## hafnon (HfSiO₄), Hf-site Au (AuHf)
DD-RSH-CAM results
remark: a further charge may be stable
lowest value of q among the stable charge states: -3 e

## As₂Se₃ (C2/m), As-site Ag (AgAs), 4i Wyckoff site, 6 Se neighbours, mean distance 2.68 Å
HSE06 results
remark: a charge may not be stable; a further charge may be stable; this method missed its lab check
lowest value of q among the stable charge states: -4 e

## hexagonal MoTe₂, Mo-site Sn (SnMo)
HSE06 results
remark: a charge may not be stable
lowest value of q among the stable charge states: -2 e

## ordered In₀.₂₅Al₀.₇₅As (P-43m), As-site F (FAs), atomically ordered alloy
HSE06 results
remark: a charge may not be stable; a further charge may be stable
lowest value of q among the stable charge states: -2 e

## Si2CN4 (Aea2), interstitial Pt
HSE06 results
remark: a lower state may be missing; a charge may not be stable; a further charge may be stable; the carriers may be the host's own; this method missed its lab check
lowest value of q among the stable charge states: -4 e

## ordered Sc₀.₁₂₅Al₀.₈₇₅N (Cm), Sc-site Ir (IrSc), atomically ordered alloy
r²SCAN with HSE06 band edges results
remark: a charge may not be stable
lowest value of q among the stable charge states: -4 e

## tetragonal ZrO₂, interstitial C atom (Cᵢ)
HSE06 results
remark: a lower state may be missing; a further charge may be stable; this method missed its lab check
lowest value of q among the stable charge states: -2 e

## C-type Sc₂O₃, interstitial Pt atom (Ptᵢ)
DD-RSH-CAM results
remark: a further charge may be stable; a lower state may be missing; the guest may have taken a host atom's site; this method missed its lab check
lowest value of q among the stable charge states: -2 e